Computed values

The reaction RuCpEt(CO)2 → Ru(C5H5)Et(CO)* + CO (RuCpEt(CO)2 = dicarbonyl(cyclopentadienyl)(ethyl)ruthenium) on methylated a-SiO2 (SiOCH model) with 2.8 Si-CH3 and 1.4 OH per nm² (cell footprint 1.45 nm², gas pressure set to 10 Pa) was studied in transition-state theory on optB88-vdW//r2SCAN+rVV10 (remark: r2SCAN+rVV10 missed its lab check on sticking probabilities; one patch of a glass that a learned potential made; the slab may have a lower form; with estimated vibrations), where its base-10 logarithm of the unimolecular rate constant from the adsorbed state in s⁻¹ at 250 °C equals -6.7. Within DFT-r2SCAN, an O atom (bonded to 2 In and 1 Ga; 2.85 Å from the defect) at interstitial H (charge -1; as H on metal; nearest metals Zn at 1.6 Å, Zn at 1.7 Å, In at 2.3 Å, Ga at 3.3 Å and Zn at 3.5 Å) in a-InGaZnO4 at a low density of 5.53 g/cm³ (remark: such values missed their lab check; a learned potential made the glass; usually not the lowest form at this charge) is found to have a ¹⁷O quadrupolar coupling constant C_Q of 5.45 MHz and an asymmetry parameter of the nuclear quadrupole interaction of 0.41.